| compound | case | functional | remark | result |
|---|---|---|---|---|
| H abstraction from adsorbed BHOC(CF3)(CHC(CF3)(O)), giving BOC(CF3)(CHC(CF3)(O))* + H*, on Rh(211) | - | RPBE//rev-vdW-DF2 | not checked against measurements | reaction energy relative to isolated adsorbed species, without coadsorbate interactions -0.61 eV |
| hydroxylated hexagonal-phase La2O3 (0001) (OH coverage = 10.0 nm⁻²) | reaction O-H* + O-HfCl3* → (O)2HfCl2* + HCl (later ligand exchange; following O-H* + HfCl4 → O-HfCl3* + HCl; the grafted Hf is bonded to one O and two OH of the surface), 1.20 nm² supercell | r2SCAN+rVV10 | not checked against measurements | reaction energy to the separated products 2.18 eV; reaction energy to the separated products at the best site found 1.80 eV; ΔE_r to the adsorbed product state, prior to desorption 1.69 eV; ΔE_des of the gaseous product 0.48 eV |
| SiH3CH2CHCH2* → SiH2CH2CHCH2* + H* step on the Si-terminated PtSi(011) slab (axes b < a < c) | - | optB88-vdW//rev-vdW-DF2 | not checked against measurements | reaction energy relative to isolated adsorbed species, without coadsorbate interactions -0.87 eV |
| bare Cu(111) | reaction RuO4 → RuO4* (between the inhibitors) at a full inhibitor layer of benzotriazole (bound by benzotriazole → C6H4N3* + ½ H2; 4.7 per nm²), 1.48 nm² cell | rev-vdW-DF2//r2SCAN+rVV10 | not checked against measurements; the inhibitors move aside, over an unknown barrier | ΔE, separated reactants → adsorbed products -1.84 eV |
| cyclo[C(CH3)CH2CH2CH2CH]* → cyclo[C(CH3)CH2CH2CHCH]* + H* on Ir(111) | - | RPBE//rev-vdW-DF2 | not checked against measurements | reaction energy relative to isolated adsorbed species, without coadsorbate interactions -0.23 eV |
| reaction cyclo[CCCCHCH]* → CCHCHCC* on Sc/Si-terminated ScSi(010) (axes c < a < b) | - | r2SCAN+rVV10//rev-vdW-DF2 | not checked against measurements | reaction energy relative to isolated adsorbed species, without coadsorbate interactions 0.88 eV |
| otherwise clean Si(001)-2×1 with rebonded SB steps | reaction Cl* + H* → HCl(g) (recombinative desorption) at two neighbouring rebonded atoms at a step's foot (Si-Cl and Ge-H), 4.73 nm² cell | rev-vdW-DF2//r2SCAN+rVV10 | not checked against measurements; a structure isn't fully relaxed; the steps were kept buckled, though a level form with spins is lower in some methods | reaction energy to the separated products 2.27 eV |
| reaction SiH* → H* + Si* on Si-terminated hexagonal MoSi2(10-11) | - | RPBE//rev-vdW-DF2 | not checked against measurements | reaction energy relative to isolated adsorbed species, without coadsorbate interactions -0.13 eV |
| the reaction Al(CH3)2(Cp)* → Al(CH3)2* + (Cp)* on Al/Sc-terminated Al3Sc(111) | - | r2SCAN+rVV10//rev-vdW-DF2 | this method puts whole depositions too far uphill | reaction energy relative to isolated adsorbed species, without coadsorbate interactions -1.04 eV |
| bare Co(0001) | reaction Ru(tmm)(CO)3 → C7H5O3Ru* + H* (by C-H scission; Ru(tmm)(CO)3 = tricarbonyl(trimethylenemethane)ruthenium) at a full inhibitor layer of acetylacetone (enol) (bound by Hacac → C5H7O2* + ½ H2; 2.7 per nm²), 1.47 nm² cell | r2SCAN+rVV10 | not checked against measurements; the inhibitors move aside, over an unknown barrier | ΔE, separated reactants → adsorbed products 1.13 eV |
| TaN(10-11) surface reaction Ta(NH2)F2* → Ta(NH)F2* + H* (ε phase, N-terminated slab) | - | optB88-vdW//rev-vdW-DF2 | this method puts whole depositions too far uphill | reaction energy relative to isolated adsorbed species, without coadsorbate interactions -1.13 eV |
| the reaction cyclo[CCCHCHCH]* → CCHCHCHC* on Al/Ni-terminated NiAl(110) | - | RPBE//rev-vdW-DF2 | not checked against measurements | reaction energy relative to isolated adsorbed species, without coadsorbate interactions -0.02 eV |
| hydroxylated (0001) surface of α-Al2O3 with a bridging OH density of 15.3 nm⁻² | reaction O-H* + O-WF5* → (O)2WF4* + HF (later ligand exchange; following O-H* + WF6 → O-WF5* + HF; the grafted W is bonded to one O of the surface), 1.37 nm² supercell | RPBE//r2SCAN+rVV10 | not checked against measurements | reaction energy to the separated products 0.41 eV; ΔE_r to the adsorbed product state, prior to desorption 0.02 eV; ΔE_des of the gaseous product 0.39 eV |
| elementary step H2(ads) + O(ads) → OH(ads) + H(ads) on Mo(321) | - | RPBE//rev-vdW-DF2 | not checked against measurements | reaction energy relative to isolated adsorbed species, without coadsorbate interactions -0.44 eV |
| bare Ru(0001) | reaction BuPO3H2 → O2P(OH)Bu* + H* (by O-H scission; BuPO3H2 = butylphosphonic acid), 1.01 nm² cell | optB88-vdW//r2SCAN+rVV10 | not checked against measurements | ΔE, separated reactants → adsorbed products -2.52 eV |
| a-Nb2O5 | reaction Nb-O + H2O → Nb-OH + H-O of one molecule with one Nb-O bond, mean of representative bonds, n = 3 | r2SCAN on r2SCAN+rVV10 geometries | the same calculation in r2SCAN+rVV10 missed its lab check on reaction energies; a learned potential made the glass; the search is unsure in glasses with a metal; at some sites the attacked bond doesn't fully break | reaction energy ΔE referenced to the isolated molecule and the bare glass, negative if favorable 0.00 eV |
| P-doped silica glass (PSG, atomic P/Si = 1/8, Si32P4O74 supercell) | reaction Si-O + HBr → Si-Br + H-O of one molecule with one Si-O bond, one scissile bond of 1.63 Å selected for a low-lying transition state, with 4 O around the target Si and 2 Si around the leaving O, whose other bond is at 126° to it | r2SCAN on r2SCAN+rVV10 geometries | the same calculation in r2SCAN+rVV10 missed its lab check on reaction energies; the glass is a bond-switching model; the attacked bond doesn't fully break | reaction energy ΔE referenced to the isolated molecule and the bare glass, negative if favorable 0.62 eV |
| dried amorphous SiO2, with strained, exposed Si and 1.4 free OH per nm² | reaction O-H* + B2H6 → O-B2H5* + H2, 1.45 nm² cell | r2SCAN+rVV10 | not checked against measurements; one patch of a glass that a learned potential made; other bonds change too; the gaseous product is hardly bound there; the slab has a lower form | ΔE, separated reactants → adsorbed products 0.06 eV |
| the reaction TiHCl* → TiCl* + H* on N/Ti-terminated TiN(100) | - | RPBE//rev-vdW-DF2 | this method puts whole depositions too far uphill | reaction energy relative to isolated adsorbed species, without coadsorbate interactions 1.27 eV |
| the reaction CH3O* → HCHO* + H* on Si-terminated C49-TiSi2(021) (axes a < c < b) | - | RPBE//rev-vdW-DF2 | not checked against measurements; the surface itself rearranges | reaction energy relative to isolated adsorbed species, without coadsorbate interactions 0.57 eV |
| CH2CHCH(a) → CHCHCH(a) + H(a) on the Al-terminated (001) face of θ-CuAl2 | - | r2SCAN+rVV10//rev-vdW-DF2 | not checked against measurements | reaction energy relative to isolated adsorbed species, without coadsorbate interactions 0.50 eV |
| Ni(111) surface reaction H* + Al(CH3)* → CH4* + Al* | - | rev-vdW-DF2 | this method puts whole depositions too far uphill | reaction energy relative to isolated adsorbed species, without coadsorbate interactions 0.73 eV |
| aminated monoclinic HfO2(001), with 3.8 bridging NH2 and 3.8 bridging OH per nm² | etch step *Hf + *OH + HBr(g) → *Hf-Br + H2O(g) (HBr turning OH into H2O), 1.06 nm² supercell | r2SCAN+rVV10 | not checked against measurements; other bonds change too; the surface is metastable, as it has a lower form | E_rxn, isolated reactants to isolated products 0.77 eV; energy change from the separated reactants to the products as adsorbed, desorption not included -1.54 eV; energy change on desorption of the gaseous product 2.31 eV |
| a-Ta2O5 (4.7 OH/nm²) | reaction Ru(EtCp)(dmpd) → Ru(EtCp)* + dmpd* (Ru(EtCp)(dmpd) = (2,4-dimethylpentadienyl)(ethylcyclopentadienyl)ruthenium), surface cell area 1.27 nm² | rev-vdW-DF2//r2SCAN+rVV10 | not checked against measurements; one patch of a glass that a learned potential made; the slab has a lower form | ΔE, separated reactants → adsorbed products 1.66 eV |